Calculated properties

compound, symmetry, system, theory, remark, result
the reaction Rh(Me-amd)(CO)2* → Rh(Me-amd)(CO)* + CO* on Rh(111) precovered with 11.4 Al per nm², -, "1.57 nm² cell, Me-amd: N,N'-dimethylacetamidinate", harmonic transition-state theory on rev-vdW-DF2, "this method missed its lab check on clean surfaces' barriers; the surface itself rearranges; the layer rearranges into a higher form than its reference, and a lower one may exist; an adsorbed state may be short-lived; it may split as it lands; the layer has a lower arrangement that the search missed; the barrier may be far too high, as the path may not begin at the reactant's lowest pose; the search may have missed a lower arrangement of the layer; only an estimate, as no saddle converged; may be too fast, as any rise to the separated fragments isn't counted", "log10(k1/s⁻¹), forward step, T = 200 °C 7.9; log10(k1/s⁻¹), forward step, T = 300 °C 8.7; log10(k1/s⁻¹), forward step, T = 400 °C 9.2"
polar orthorhombic (Pca21) Hf0.75Zr0.25O2 with Ti on 3.12% of the cation sites, -, "stress-free, one quasi-random Hf23Zr8TiO64 cell", r²SCAN, not checked against measurements, ε∞ (mean) 4.86
amorphous indium zinc oxide with an atomic In:Zn ratio of 1:3, -, "Zn atom (bonded to 4 O at 1.88 to 2.02 Å), no defects, quench #6", HSE06 on r2SCAN geometries, such values missed their lab check; a learned potential made the glass, ⁶⁷Zn quadrupole coupling C_Q (eQV_zz/h) 26.3 MHz
aqueous-phase attack of the H₂F₃⁻ ion that cleaves the Si–N bond of Si(NH₂)₂(OH)-NH₂ (a cluster representing silicon nitride), -, "extra explicit waters: 3, etchant: 1 M, mechanism: associative", B3LYP-D4/C-PCM, this method missed its lab check; ωB97M-V's Si-N barriers are far below those from measured etch rates, free-energy increase ΔG at 25 °C between the two states identified by ωB97M-V as setting the barrier 23.3 kJ mol⁻¹
amorphous In-Zn oxide (In:Zn = 1:2), -, "Zn atom (bonded to 4 O at 1.92 to 2.08 Å) (the higher in coupling of 2 such), defect-free, quenched sample 3", HSE06 on r2SCAN geometries, such values missed their lab check; a learned potential made the glass, ⁶⁷Zn quadrupole coupling C_Q (eQV_zz/h) 43.8 MHz
homogeneous gas-phase protolytic reaction between WOCl₃F and HF producing WOCl₂F₂ and HCl, -, -, r2SCAN-D4//ωB97X-D3(BJ), the same calculation in ωB97M-V missed its lab check on transition metals' reaction enthalpies, 298 K reaction enthalpy -31.3 kJ mol⁻¹
SiC, "F4̄3m, cubic", "tantalum on the silicon site at the undissociated screw dislocation, Burgers vector 1/2⟨110⟩, line along ⟨110⟩, core structure: glide set, reconstructed with a double period, one defect per 12.3 Å of line", r²SCAN, this method missed its lab check in Si, "dislocation binding energy of the defect with charge +1, positive if attractive 1.22 eV"
amorphous indium zinc oxide with an atomic In:Zn ratio of 2:1, -, "In atom (bonded to 5 O; 3.56 Å from the defect) at an O vacancy (charge 0; the missing O was bonded to 3 In; nearest metals In at 1.7 Å, In at 2.1 Å, In at 3.4 Å, In at 3.6 Å and In at 3.8 Å)", LAK on r2SCAN geometries, "such values missed their lab check, which had only other elements; a learned potential made the glass; it may ionize in a larger cell", ¹¹⁵In C_Q -159 MHz
amorphous gallium zinc oxide with an atomic Ga:Zn ratio of 1:5, -, "Zn atom (bonded to 4 O at 1.90 to 2.03 Å), no defects, quench #3", HSE06 on r2SCAN geometries, such values missed their lab check; a learned potential made the glass, ⁶⁷Zn quadrupole coupling C_Q (eQV_zz/h) -20.9 MHz
baddeleyite (ZrO₂), -, "substitutional Se impurity at the O site (Se_{O}), charge +1, spin 1/2, on the O site with 3 Zr at a mean 2.09 Å, about C1 symmetry, nucleus: Zr with 6 O at 2.05 to 2.28 Å and 1 Se at 2.54 Å, 2.54 Å from the atom with the most spin", HSE, this charge is never the stable one, f-projected spin magnetization within the atom's PAW sphere 0.001 electrons
surface-hydroxylated m-HfO₂(001) (7.6 OH_br/nm²), -, "surface Hf atom (bonded to 6 O and H; 1.1 Å below the adsorbate-free surface's top heavy atom) beside reacted B2H6 (rearranged), at a coverage of 0.95/nm²", PBEsol ΔSCF on r2SCAN+rVV10 geometries, "its lab check passed, but had no case like this; other products may be lower; less sure for a transition metal in a compound", Hf 4f7/2 chemical shift referenced to the substrate's own Hf 4f7/2 line 0.25 eV
wurtzite ZnO, P63mc, "S on O's site next to a vacancy of Zn, charge -1, spin 1/2, about Cs symmetry, nucleus: Zn with 3 O at 1.94 to 1.96 Å and 1 S at 2.31 Å, 2.31 Å from the atom with the most spin", HSE, this charge is never the stable one, quadrupole coupling constant of ⁶⁷Zn 14.5 MHz; quadrupole asymmetry parameter 0.57; net spin within the atom's Voronoi cell 0.022 electrons; PAW-sphere s spin population of the atom -0.001 electrons; PAW-sphere p spin population of the atom 0.003 electrons; d-orbital spin population in the atom's PAW sphere 0.011 electrons